Computed values

Zr5C4O in R-3m / DFT-r2SCAN / heat of formation -1.39 eV/atom